{"formula": "non-crystalline SiO2 with free OH at an areal density of 1.4 nm⁻²", "case": "etch step (*O)2Si(OH)2 + H2O(g) → (*O)Si(OH)3 + *OH (H2O breaking the Si-O back bond; once the site has reacted with 1 H2O), at the silicon atom originally bound to oxygen at 1.61, 1.63, 1.63 and 1.64 Å, with the 1.61 Å bond being cleaved, 1.45 nm² slab model", "xc": "HSE06-D3(BJ)//r2SCAN+rVV10", "remark": "one patch of a glass that a learned potential made; one site of one small amorphous model; the surface is metastable, as it has a lower form", "theoretical gap of the thin slab with its surface states (before the step) [eV]": 7.10, "highest occupied level of the slab (before the step, relative to vacuum) [eV]": -8.76, "lowest unoccupied level of the slab (before the step, relative to vacuum) [eV]": -1.66, "theoretical gap of the thin slab with its surface states (with the products adsorbed) [eV]": 6.89}
{"formula": "amorphous Si3N4 with 4.3 NH2 and 4.3 NH per nm²", "case": "etch step (*N)3SiF + HF(g) + HF(g) → (*N)2SiF2 + *NH + HF(g) (HF breaking the Si-N back bond, with a second HF as the proton's relay), at the Si that starts bonded to F at 1.60, N at 1.73, N at 1.76 and N at 1.78 Å, whose 1.78 Å bond breaks, 1.16 nm² cell", "xc": "HSE06-D3(BJ)//r2SCAN+rVV10", "remark": "not checked against measurements; its edge-sharing tetrahedra may be unusually reactive; one patch of a glass that a learned potential made; one site of one small amorphous model; the surface is metastable, as it has a lower form", "reaction energy (from the separated reactants to the separated products) [eV]": -1.93, "reaction energy (from the separated reactants to the adsorbed products, before desorption) [eV]": -2.33, "desorption energy of the gaseous product [eV]": 0.40}
{"formula": "bare TiO2 anatase (101) surface", "case": "C atom (bonded to H, N and C; one of 2 alike) of intact adsorbed pyridine, surface coverage 0.86 nm⁻²", "xc": "HSE06 ΔSCF on r2SCAN+rVV10 geometries", "remark": "not checked against measurements", "core-level C 1s binding-energy shift (relative to C bonded to H, N and C in gaseous pyridine) [eV]": 0.08}
{"formula": "amorphous Ga-Zn mixed oxide with a molar Ga-to-Zn ratio of 2:1", "case": "O atom (bonded to 2 Ga and 1 Zn; 2.91 Å from the defect) at an O vacancy (charge 0; the missing O was bonded to 3 Ga; nearest metals Ga at 1.6 Å, Ga at 1.7 Å, Zn at 3.4 Å, Zn at 3.4 Å and Ga at 3.5 Å)", "xc": "LAK on r2SCAN geometries", "remark": "such values missed their lab check; a learned potential made the glass; includes a lasting rearrangement of the glass", "quadrupole coupling C_Q of ¹⁷O [MHz]": -4.44}